First-principles data

Rh2FeGa (P4/mmm) by r2SCAN => net magnetic moment μ 0.0 Bohr magnetons per atom